{"compound": "ω-Ti", "system": "under uniaxial strain of -1.2% in the [1-100] direction", "method": "vdW-DF-cx", "remark": "doubtful: the average over energy may be far from the value at the Fermi level itself, and can even change the other way", "electronic DOS in a window of about ±0.2 eV centered on the Fermi energy [states/eV per atom]": 1.006}
{"compound": "ordered In0.8Al0.2P0.6Sb0.4", "space_group": "Imm2", "system": "external pressure of 8 GPa", "method": "DFT (r2SCAN)", "remark": "without LO-TO splitting", "highest Γ-point phonon frequency [1/cm]": 429}
{"compound": "TeAsCl", "space_group": "P63mc", "method": "MACE-MPA-0+D3(BJ) (machine-learned potential)", "remark": "without LO-TO splitting", "highest Γ-point phonon frequency [1/cm]": 253}
{"compound": "CdHgMg5S7", "space_group": "R3m", "method": "PET-OMAD-S+D3(BJ) (machine-learned potential)", "isotropic shear modulus μ (Hill approximation) [GPa]": 15.30, "Hill-averaged Young's modulus [GPa]": 42.35, "second-order elastic constant C11 [GPa]": 86.36, "second-order elastic constant C12 [GPa]": 50.88, "second-order elastic constant C13 [GPa]": 45.26, "second-order elastic constant C33 [GPa]": 90.51}
{"compound": "CaLiAs", "space_group": "I4/mmm", "method": "PET-OMAD-S (machine-learned potential)", "lowest zone-center optical phonon frequency (negative if imaginary) [1/cm]": 81.68}
{"compound": "Nb3WB4", "space_group": "Cm", "method": "DFT (PBEsol)", "electronic DOS in a window of about ±0.2 eV centered on the Fermi energy [states/eV per atom]": 0.285, "isotropic shear modulus μ (Hill approximation) [GPa]": 216.1, "Hill-averaged Young's modulus [GPa]": 521.9, "VRH Poisson's ratio": 0.208, "longitudinal sound speed in the polycrystalline material [km/s]": 7.810, "isotropic aggregate VS [km/s]": 4.743}
{"compound": "HgInGaTe4", "space_group": "I-4", "method": "hybrid DFT (HSE06)", "calculated band gap [eV]": 1.38}
{"compound": "Zr3NbC4", "space_group": "Cmmm", "method": "DFT (r2SCAN)", "volume per atom [Å3/atom]": 12.6}
{"compound": "ZrSe2I2", "space_group": "C2/m", "system": "ε_biax = +1% in the (001) plane", "method": "GW (G0W0@r²SCAN)", "calculated band gap [eV]": 2.32}
{"compound": "Au2TeSe", "space_group": "Cmc21", "method": "hybrid DFT (HSE06)", "remark": "doubtful: it relaxed to a cell whose proportions differ from the given one's by over 8%", "formation energy from the elements [eV/atom]": 0.04}
{"compound": "B2S3", "space_group": "Cmc21", "method": "MACE-MPA-0 (machine-learned potential)", "formation energy from the elements [eV/atom]": -0.33, "experiment": "B2S3 (monoclinic, P21/c): formation enthalpy -252.3 kJ/mol (298 K)"}
{"compound": "fluorite-type AuIn2", "system": "under uniaxial strain of -0.8% in the [111] direction", "method": "HISS", "electronic DOS in a window of about ±0.2 eV centered on the Fermi energy [states/eV per atom]": 0.286, "average vF [10⁵ m/s]": 14.26, "energy relative to the unstrained structure [meV per atom]": 0.518, "uniaxial stress (tension positive) [GPa]": -0.935}